Calculated properties

Compound & Case & Theory & Remark & Core-level Hf 4f7/2 binding energy (from the vacuum level of the adsorbate-free surface, calibrated to one measured line) [eV] \\
\hline
fluorinated monoclinic HfO2(001), with 7.6 bridging F per nm² & surface Hf atom (bonded to 4 O and 2 F, and to N of the adsorbate; 1.0 Å below the adsorbate-free surface's top heavy atom) beside intact adsorbed NH3, coverage 0.95 per nm² & HSE06 ΔSCF on r²SCAN+rVV10 geometries & its lab check passed, but had no case like this; one of several forms of this termination; the surface is metastable, as it has a lower form; its calibration, in a metal, may not carry over; less sure for a transition metal in a compound & 22.63 \\